r2SCAN on r2SCAN+rVV10 geometries gives a freestanding HfO2 membrane with (011) faces and 5 cation layers, derived from the polar oIII polymorph (Pca2_1) (without surface passivation, polar axis along [001]) (remark: not checked against measurements; it may have no barrier to the lower form; only metastable) a vacuum level on the side the polarization points toward minus that on the opposite side of -1.55 eV.
r2SCAN on r2SCAN+rVV10 geometries predicts that a freestanding Hf0.5Zr0.5O2 membrane with (001) faces and 8 cation layers, derived from the polar oIII polymorph (Pca2_1) (polar axis [001], Hf planes alternating with Zr planes, 1×2 cell, 1 × (O²⁻ adsorbed on the + face, O²⁻ removed from the − face) per 53 Å² cell) (remark: not checked against measurements) has a vacuum level on the side the polarization points toward minus that on the opposite side of -0.49 eV.